| Compound | Space group | Case | Method | Remark | Result |
|---|---|---|---|---|---|
| perovskite ZnKF3 | - | -0.75% uniaxial strain parallel to [001] | r2SCAN | doubtful | direction-averaged hole mass m_h (harmonic mean) 1.148 m_0 |
| tetragonal SnSrO2S | P4/mmm, no. 123 | - | SevenNet-0 (machine-learned potential) | - | volume 17 Å³/atom |